{"compound": "rhombohedral BiLuO3", "space_group": "R3c", "method": "r²SCAN", "volumetric mass density [g/cm3]": 9.408, "nearest-neighbor distance averaged over all atoms [Å]": 2.180, "a [Å]": 5.955, "unit cell dimension c [Å]": 14.89, "mean distance between the lutetium site and the 6 closest atoms [Å]": 2.231}
{"compound": "In3B2P2Sb3", "space_group": "R3m", "method": "r²SCAN", "cell volume per atom [Å³/atom]": 24.8}